Simulation summary

hybrid DFT (HSE06) run on La2Ga2IBr [P3m1] finished: theoretical band gap with spin-orbit coupling = 0.00 eV